Simulation summary

We ran HSE06 at r2SCAN's lattice on a P_Si-Fᵢ pair in alpha-quartz silicon dioxide (space group P3₂21) (q = +1, point group C1) and found that its interatomic distance d_P–O from the defect P, averaged over 4 adjacent O atoms is 1.524 angstrom and its d(F–Si) at the defect is 1.634 angstrom.
When a P_Si-v_Hf pair in hafnon (hafnium orthosilicate) (q = -1, point group C1) is calculated with r2SCAN (remark: further local modes may be missing), the interatomic distance d_P–O from the defect P, averaged over 4 adjacent O atoms is 1.540 angstrom, the O–O bond length at the defect is 1.487 angstrom and the total spin magnetic moment is 0 μ_B.